Measurements on TlCl (cubic, Pm-3m) find a band gap of 3.2 eV. rocksalt thallium chloride (Fm-3m) was studied in HSE06 hybrid DFT, where its theoretical VBM–CBM gap equals 3.02 eV.
Within r2SCAN meta-GGA, TcOsAl2 (Fm-3m) is found to have a theoretical VBM–CBM gap of 0.00 eV.
Within HSE06 hybrid DFT, RhReAs2Te2 (P21212) is found to have a theoretical VBM–CBM gap of 0.88 eV.
Within r2SCAN+rVV10, NaTaSeF4 (Cc) is found to have a theoretical VBM–CBM gap of 2.16 eV.
As measured, GaS (P63/mmc) has a band gap of 2.5 eV. beta-gallium(II) sulfide (P6_3/mmc) was studied in GW (G0W0 from r2SCAN), where its theoretical VBM–CBM gap equals 2.75 eV.
Within HSE06 hybrid DFT, thallium(I) borohydride (P4/nmm) is found to have a theoretical VBM–CBM gap of 3.79 eV.
CsBrCl4 (C2/m) was studied in evGW0, where its theoretical VBM–CBM gap equals 5.18 eV.
BiSbO2I2 (Cm) was studied in r2SCAN+rVV10, where its theoretical VBM–CBM gap equals 1.78 eV.